At the r2SCAN meta-GGA level, V2Al3 (C2/m, No. 12) shows a formation enthalpy of -0.28 eV/atom.

At the vdW-DF3-opt2 level, TlBiSTe (R3m, No. 160) (remark: doubtful: it includes the strain energy of another functional's geometry) shows a formation enthalpy of -0.40 eV/atom.

At the optB88-vdW level, LiMgTlF4 (I4mm, No. 107) shows a formation enthalpy of -2.97 eV/atom.

According to PET-OMAD-S (machine-learned potential), Al3PNSb (P3m1, No. 156) has a formation enthalpy of -0.30 eV/atom.